[r²SCAN+rVV10] KAl2Br7 (space group P21/c): hull distance = 11 meV atom⁻¹, atomization energy per atom = 3.31 eV/atom, ρ_calc = 3.27 g cm⁻³
[r²SCAN+rVV10] triclinic GaPSe2S2 (space group P1, triclinic): shear elastic modulus = 18.1 GPa, elastic modulus (E) = 44.5 GPa, Poisson's ratio (μ) = 0.23, ρ_calc = 3.73 g cm⁻³, bulk modulus (K) = 26.0 GPa, universal anisotropy index A^U = 2.8
[DFT (r2SCAN)] triclinic Ra2B2O5 (space group P-1, triclinic): average volume per atom = 16.7 Å3/atom
[DFT (r2SCAN)] Mg3AgAu12 (space group P4/mmm): C_abs/V of a small sphere in water (400–700 nm) = 27 μm²/μm³, C_abs/V of a small sphere in water (700–1350 nm) = 1.3 μm²/μm³
[DFT (r2SCAN)] tetragonal CuPd2Zr2 (space group P4/mbm, tetragonal): L* value = 76, colour parameter a* = 0.00, CIELAB yellow-blue coordinate b* = 1, C* = 1
[r²SCAN+U] AgCuMgF6 (space group C2/c): nearest-neighbour bond length d(Cu–F) = 1.90 Å, nearest-neighbour bond length d(Mg–F) = 1.97 Å, nearest-neighbour bond length d(Ag–F) = 2.07 Å
[r²SCAN+rVV10 shifted to the HSE06 gap] C11H12Cl2N2OS (space group P-1): refractive index n at 43° from [010] (λ = 589 nm) = 1.75, refractive index n at 54° from [010] (λ = 589 nm) = 1.77, index of refraction at 589 nm for light polarized 44° from the c-axis = 1.92
[r²SCAN+rVV10] triclinic AlGaMgTe3Se (space group P1, triclinic): mean Mg Bader volume = 7.5 Å³, mean Ga Bader volume = 17.2 Å³, mean Al Bader volume = 7.9 Å³, mean Te Bader volume = 46.6 Å³, mean Se Bader volume = 39.4 Å³
[DFT (r2SCAN)] monoclinic Zn13Mo (space group C2/m, monoclinic): mean imaginary dielectric constant ε₂ due to interband transitions at wavelengths of 800 to 2500 nm = 41
[DFT (r2SCAN)] tetragonal Au4Sr5Ge (space group P4/mmm, tetragonal): principal EFG component Vzz at the Ge site = -9.57 ×10²¹ V/m², η of the EFG at Ge = 0.00, abs(CQ) for Ge = 45.4 MHz, highest nuclear quadrupole resonance frequency of germanium = 7.56 MHz
[hybrid DFT (HSE06)] monoclinic PuLaRb2Se4 (space group P2/m, monoclinic): theoretical minimum direct band gap = 2.17 eV
[DFT (r2SCAN)] rhombohedral ZrMgO3 (space group R-3, rhombohedral): abs(CQ) for Zr = 33.4 MHz, highest nuclear quadrupole resonance frequency of zirconium = 10.0 MHz, principal EFG component Vzz at the O site = 1.80 ×10²¹ V/m², η of the EFG at O = 0.82, abs(CQ) for O = 1.11 MHz, highest nuclear quadrupole resonance frequency of oxygen = 0.304 MHz